Simulation summary

| crystal | case | functional | remark | change in adsorption energy from the clean surface (positive if weaker) [eV] |
|---|---|---|---|---|
| O adsorbed on the Rh(211) surface with 1.7 preadsorbed EtCp ligands per nm² | slab cell with a surface area of 1.78 nm² | rev-vdW-DF2 | this method missed its lab check on clean surfaces; the clean surface's cell may differ in width | -0.16 |
| MoO2F2 adsorbed on Mo(110) with a precoverage of 10.7 CO nm⁻² | slab cell with a surface area of 1.12 nm² | r2SCAN+rVV10//rev-vdW-DF2 | the same calculation in rev-vdW-DF2 missed its lab check on clean surfaces; it may split as it lands | 1.36 |
| RuOF4 on the (0001) surface of ruthenium precovered with 11.8 fluorine atoms per nm² | slab cell with a surface area of 1.02 nm² | optB88-vdW//rev-vdW-DF2 | the same calculation in rev-vdW-DF2 missed its lab check on clean surfaces; it binds differently on the clean surface | 4.32 |
| SiH3Cl on Mo3Si(110) with Si termination and an Cl precoverage of 8.9 per nm² | slab cell with a surface area of 1.35 nm² | optB88-vdW//rev-vdW-DF2 | the same calculation in rev-vdW-DF2 missed its lab check on clean surfaces; it binds differently on the clean surface | 1.14 |
| SiH3 adsorbed on silicon-terminated RhSi(011) with the MnP structure (lattice axes b < a < c) and a precoverage of 15.2 Si per nm² | slab cell with a surface area of 1.58 nm² | RPBE//rev-vdW-DF2 | the same calculation in rev-vdW-DF2 missed its lab check on clean surfaces; an adsorbed state may be short-lived | 0.11 |
| ScCp2Cl adsorbed on Al/Sc-terminated Al3Sc(111) precovered with 3.4 CH3CH(CH2)CH3 per nm² | slab cell with a surface area of 2.03 nm² | RPBE//rev-vdW-DF2 | the same calculation in rev-vdW-DF2 missed its lab check on clean surfaces; it binds differently on the clean surface | 1.51 |
| CH3CH(CH3)OH adsorbed on Ir(111) precovered with 1.9 hfac per nm² | 1.61 nm² cell, hfac: hexafluoroacetylacetonate | rev-vdW-DF2 | this method missed its lab check on clean surfaces; the clean surface's cell may differ in width | -0.14 |
| Ti(N(CH3)2)3Cp adsorbed on Si-terminated C54-TiSi2(111) precovered with 17.6 Ti per nm² | slab cell with a surface area of 1.82 nm² | RPBE//rev-vdW-DF2 | the same calculation in rev-vdW-DF2 missed its lab check on clean surfaces; it binds differently on the clean surface | -1.43 |